Computed values

I1 Mg1 P1 Zn1, atomically thin sheet, uniaxially strained in-plane by +1%, normal to a shortest lattice vector; PW91 (remark: doubtful); valence band maximum below the vacuum level 3.15 eV
Bi1 Sb1 Te3, atomically thin sheet; LDA; valence band maximum below the vacuum level 5.25 eV
Sb2 Se2 Sn1 Te2, atomically thin sheet, +0.8% uniaxial strain along the shortest lattice vector; LDA (remark: doubtful); valence band maximum below the vacuum level 4.80 eV
lead selenide, atomically thin sheet, ε<sub>yy</sub> = +1%, other strain components zero, y in-plane and ⊥ shortest lattice vector; LDA; valence band maximum below the vacuum level 4.63 eV
Ge1 Se2 Sn1, atomically thin sheet; r²SCAN+rVV10; valence band maximum below the vacuum level 4.94 eV
Ge1 Pb3 S1 Se2 Te1, atomically thin sheet, +1.5% uniaxial strain along the shortest lattice vector, other dimensions fixed; PBEsol (remark: doubtful); valence band maximum below the vacuum level 4.73 eV
F1 I1 Pb1, atomically thin sheet; HSE06; valence band maximum below the vacuum level 7.21 eV
Ga1 In3 S1 Se3, atomically thin sheet, -0.75% in-plane biaxial strain; HSE06 (remark: doubtful); valence band maximum below the vacuum level 6.49 eV
PtSSe, sheet, +1% biaxial strain in its plane; PBE; valence band maximum below the vacuum level 5.88 eV
GeNBr, sheet; HSE06@PBE; valence band maximum below the vacuum level 7.19 eV
Mo2 S3 Se1, atomically thin sheet, +1.6% in-plane biaxial strain; PW91; valence band maximum below the vacuum level 5.69 eV
In2Te3, sheet; PBE; valence band maximum below the vacuum level 4.89 eV
titanium dibromide, atomically thin sheet, +2.4% uniaxial strain along the shortest lattice vector; PBEsol; valence band maximum below the vacuum level 4.28 eV
Mo2 S1 Se3, atomically thin sheet; PBE+rVV10L (remark: doubtful); valence band maximum below the vacuum level 5.31 eV
Sb4S3SeTe2, sheet, -2.4% uniaxial strain in its plane, at right angles to a shortest lattice vector; HSE06@PBE (remark: doubtful); valence band maximum below the vacuum level 5.38 eV
Cu1 I1 Te2, atomically thin sheet; LAK; valence band maximum below the vacuum level 5.16 eV
H6 Na2 Se6 Sn1, atomically thin sheet; r2SCAN; valence band maximum below the vacuum level 5.64 eV
As1 Br1 W1, atomically thin sheet, +0.5% in-plane biaxial strain; HSE06@PBE (remark: doubtful); valence band maximum below the vacuum level 6.07 eV
Ga2 Se1 Te1, atomically thin sheet; PBEsol (remark: doubtful); valence band maximum below the vacuum level 5.07 eV
gallium selenide, atomically thin sheet; PBE+D3(BJ); valence band maximum below the vacuum level 5.84 eV
Ga2 In2 S1 Se3, atomically thin sheet, -1.5% in-plane biaxial strain; HSE06@PBE (remark: doubtful); valence band maximum below the vacuum level 6.47 eV
Se1 Te1 W1, atomically thin sheet, +3% in-plane biaxial strain; r2SCAN (remark: doubtful); valence band maximum below the vacuum level 4.74 eV
SnPtSe4, sheet; HSE06@PBE; valence band maximum below the vacuum level 5.93 eV
Bi1 Sb1 Se3, atomically thin sheet, +0.75% in-plane biaxial strain; LDA; valence band maximum below the vacuum level 5.86 eV
S1 Se1 Sn1, atomically thin sheet; revPBE; valence band maximum below the vacuum level 6.00 eV
Hf1 S1 Se1, atomically thin sheet; PBE; valence band maximum below the vacuum level 5.78 eV
antimony oxysulfide, atomically thin sheet, uniaxially strained in-plane by +4.8%, normal to a shortest lattice vector; PBEsol; valence band maximum below the vacuum level 5.41 eV
Mo1 S1 Se1, atomically thin sheet; rSCAN; valence band maximum below the vacuum level 5.87 eV
WMoS4, sheet; SCAN; valence band maximum below the vacuum level 6.02 eV
Cd1 Cl4 Mg1, atomically thin sheet; HSE06; valence band maximum below the vacuum level 8.83 eV
Zr2SnSe6, sheet; BLYP; valence band maximum below the vacuum level 5.45 eV
thallium(I) oxide, atomically thin sheet, -1.5% in-plane biaxial strain; r2SCAN; valence band maximum below the vacuum level 5.02 eV